Simulation summary

Crystal	Space group	Method	Computed VBM–CBM gap [eV]
Sc4AsTe3	Cmmm	r²SCAN	0.00
Cu3TiP2	R-3m	r2SCAN+rVV10	0.00
AgSbF8	P-1	G0W0 with spin-orbit coupling	4.33
ZnMn2Si3	Amm2	HSE	1.79
ReBr2Cl2	Cmmm	HSE	1.24
Al16Fe7Nb6	Fm-3m	r²SCAN	0.00
VSr2O4F	P21/c	r²SCAN	4.23
Zn9Be2Mn2As2Te10	P-4m2	HSE	1.45